DFT results

compound & symmetry & theory & remark & hole eff. mass (directional harmonic avg.) [m_e] \\
\hline
NaInRuH6 & P312, #149 & mTASK & doubtful & 3.111 \\